DFT results

When Mg6CdO7 (Immm, No. 71) is calculated with r²SCAN, the hole mass (harmonic mean over directions) is 1.846 m_e.
We ran PBEsol on Sr2Ca2Pb2P2BiSb (Cm, No. 8) (remark: doubtful: the gap is so narrow that the bands may be inverted) and found that its hole mass (harmonic mean over directions) is 0.633 m_e.
When Sn2Ge2STeSe2 (Pm, No. 6) is calculated with LDA, the hole mass (harmonic mean over directions) is 0.362 m_e, the shear modulus (Hill average) is 20.10 GPa, the Young's modulus (Hill average) is 50.94 GPa, the highest zone-centre vibration of the computed cell is 243.5 cm⁻¹ and the Poisson's ratio (Hill average) is 0.267.
We ran PBEsol on PbPtWO6 (P312, No. 149) and found that its hole mass (harmonic mean over directions) is 0.661 m_e, its shear modulus (Hill average) is 39.51 GPa, its Young's modulus (Hill average) is 105.0 GPa, its elastic constant C11 is 202.7 GPa and its elastic constant C12 is 113.8 GPa.
We ran r²SCAN+rVV10 on CoIr3Sb4S4 (R3, No. 146) and found that its hole mass (harmonic mean over directions) is 0.484 m_e.
We ran rev-vdW-DF2 on SrPdF6 (R-3m) (remark: doubtful) and found that its hole mass (harmonic mean over directions) is 4.766 m_e.
When Ag2TlBiI4Br2 (P1, No. 1) is calculated with PBEsol (remark: doubtful), the hole mass (harmonic mean over directions) is 1.157 m_e.
When Cs2Al2N2S (C2/m) is calculated with TM (remark: doubtful), the hole mass (harmonic mean over directions) is 1.004 m_e.
We ran r²SCAN on Ba3MgO4 (Cmmm) (remark: doubtful) and found that its hole mass (harmonic mean over directions) is 0.857 m_e.
When Cd4HgZnTe6 (P3m1, No. 156) is calculated with r²SCAN+SOC, the hole mass (harmonic mean over directions) is 0.123 m_e.
We ran LDA on Ag2CuPS4 (I-4, No. 82) and found that its hole mass (harmonic mean over directions) is 0.777 m_e.
When BaO4Br2 (Ccce) is calculated with r²SCAN+D3(BJ), the hole mass (harmonic mean over directions) is 1.858 m_e.
We ran PBEsol on ScIn2AlN4 (Amm2, No. 38) (remark: doubtful) and found that its hole mass (harmonic mean over directions) is 1.178 m_e.
We ran MVS on Hg2AgAlTe4 (I-42m, No. 121) and found that its hole mass (harmonic mean over directions) is 0.437 m_e.
We ran rSCAN on Li2SiSSe2 (Cmc21, No. 36) and found that its hole mass (harmonic mean over directions) is 0.896 m_e.
We ran PBEsol on Cd3Zn3S4Se2 (P3m1) and found that its hole mass (harmonic mean over directions) is 0.317 m_e, its shear modulus (Hill average) is 22.06 GPa, its Young's modulus (Hill average) is 59.36 GPa, its elastic constant C11 is 92.44 GPa and its elastic constant C12 is 50.09 GPa.
When LuScSe2BrCl (Pmm2, No. 25) is calculated with TASK (remark: doubtful), the hole mass (harmonic mean over directions) is 0.674 m_e.
We ran PBEsol on KLiCdO2 (P3m1, No. 156) and found that its hole mass (harmonic mean over directions) is 0.930 m_e, its shear modulus (Hill average) is 32.86 GPa, its Young's modulus (Hill average) is 84.06 GPa, its elastic constant C11 is 100.4 GPa and its elastic constant C12 is 39.02 GPa.
When Cd2HgSeTeS (C2) is calculated with r²SCAN+D3(BJ), the hole mass (harmonic mean over directions) is 0.179 m_e and the energy of mixing from Cd2HgSeTe2 and Cd2HgSeS2 in the Imm2 structure is 6.470 meV/atom.
When HfTiPtS6 (P3m1, No. 156) is calculated with r²SCAN+rVV10+SOC, the hole mass (harmonic mean over directions) is 1.011 m_e.
We ran r²SCAN on CdPb2Zn2Se5 (R3m, No. 160) and found that its hole mass (harmonic mean over directions) is 0.586 m_e.
When Cs2Na3LiF6 (C2) is calculated with LDA (remark: doubtful), the hole mass (harmonic mean over directions) is 2.104 m_e.
When KMgSbCl6 (P312, No. 149) is calculated with r²SCAN (remark: doubtful), the hole mass (harmonic mean over directions) is 8.037 m_e.
We ran AM05 on Sr2F2ClBr (P4mm) (remark: doubtful) and found that its hole mass (harmonic mean over directions) is 1.564 m_e.
We ran PBEsol on Cd6S5Te (Cm, No. 8) (remark: doubtful: the gap is so narrow that the bands may be inverted) and found that its hole mass (harmonic mean over directions) is 0.195 m_e.
We ran r²SCAN on Rb2SrPb2Se4 (C2/m, No. 12) and found that its hole mass (harmonic mean over directions) is 1.047 m_e and its highest zone-centre vibration of the computed cell is 178.9 cm⁻¹.
We ran r²SCAN+rVV10 on NaYIn2I6 (R3) and found that its hole mass (harmonic mean over directions) is 2.315 m_e.
We ran r²SCAN on CaTiSnO5 (C2/c, No. 15) and found that its hole mass (harmonic mean over directions) is 1.928 m_e and its highest zone-centre vibration of the computed cell is 831.0 cm⁻¹.
When CsNa2As (Fm-3m) is calculated with SCAN, the hole mass (harmonic mean over directions) is 0.296 m_e.
When Ca2AsN3 (Cmc21, No. 36) is calculated with PBEsol, the hole mass (harmonic mean over directions) is 2.632 m_e, the shear modulus (Hill average) is 47.66 GPa, the Young's modulus (Hill average) is 124.7 GPa, the highest zone-centre vibration of the computed cell is 792.6 cm⁻¹, the Poisson's ratio (Hill average) is 0.308 and the longitudinal speed of sound in a polycrystal is 6.848 km/s.
When LiFeF6 (P312, No. 149) is calculated with PBEsol (remark: doubtful), the hole mass (harmonic mean over directions) is 5.766 m_e.
When TlHCl2 (R-3m) is calculated with PBEsol, the hole mass (harmonic mean over directions) is 2.590 m_e, the shear modulus (Hill average) is 1.27 GPa, the Young's modulus (Hill average) is 3.69 GPa, the elastic constant C11 is 16.03 GPa and the elastic constant C12 is 13.24 GPa.